Computed values

SrAu<sub>10</sub>Zn<sub>2</sub> in P-1, neutral Zn interstitial (Zn<sub>i</sub>), 26-atom cell
functional: DFT (r2SCAN)
density of states within about 0.4 eV of the Fermi level: 0.272 states/eV per atom

Ba<sub>7</sub>Al<sub>4</sub>Ge<sub>9</sub> in Fmm2
functional: DFT (PBEsol)
density of states within about 0.4 eV of the Fermi level: 0.350 states/eV per atom

Nb<sub>2</sub>Ru<sub>2</sub>Au in P4/mbm
functional: DFT (r2SCAN)
density of states within about 0.4 eV of the Fermi level: 0.608 states/eV per atom

RhAl5 in I4/mcm, neutral Al vacancy (9-fold site), 48-atom cell
functional: DFT (r2SCAN)
density of states within about 0.4 eV of the Fermi level: 0.299 states/eV per atom

Si<sub>5</sub>C<sub>3</sub> in P3m1, neutral antisite Si on the C sublattice (Si<sub>C</sub>) (site 2 of 3), 32-atom cell
functional: TASK
density of states within about 0.4 eV of the Fermi level: 0.117 states/eV per atom

VNi<sub>2</sub>Al<sub>3</sub> in P4/mmm, neutral interstitial N atom (N<sub>i</sub>), 24-atom cell
functional: DFT (PBEsol)
density of states within about 0.4 eV of the Fermi level: 0.502 states/eV per atom

Ge<sub>6</sub>Si<sub>5</sub>C<sub>3</sub> in Cm, neutral Ge interstitial (Ge<sub>i</sub>), 28-atom cell
functional: BEEF-vdW
density of states within about 0.4 eV of the Fermi level: 0.124 states/eV per atom

YPo in Fm-3m, Bi on the Po site (Bi<sub>Po</sub>), 12.5% Bi
functional: BEEF-vdW
density of states within about 0.4 eV of the Fermi level: 0.662 states/eV per atom

Zr<sub>10</sub>Ga<sub>3</sub>Bi<sub>3</sub> in P-62m, neutral antisite Bi on the Zr sublattice (Bi<sub>Zr</sub>) (next to 3 Bi, 2 Ga and 10 Zr), 32-atom cell
functional: r²SCAN+D3(BJ)-ATM+SOC
density of states within about 0.4 eV of the Fermi level: 0.638 states/eV per atom

Ti<sub>2</sub>In in P6<sub>3</sub>/mmc, neutral interstitial C atom (C<sub>i</sub>), 36-atom cell
functional: BEEF-vdW
density of states within about 0.4 eV of the Fermi level: 1.221 states/eV per atom

La4Bi2AsN2 in C2/m, Sb substituting for Bi, 1 in 6
functional: hybrid DFT (HSE06)
density of states within about 0.4 eV of the Fermi level: 0.260 states/eV per atom

Ti<sub>6</sub>TaIn<sub>5</sub> in Cmmm, Sn on the In site (Sn<sub>In</sub>) (site 1 of 3), 6.67% Sn
functional: r²SCAN+SOC
density of states within about 0.4 eV of the Fermi level: 0.870 states/eV per atom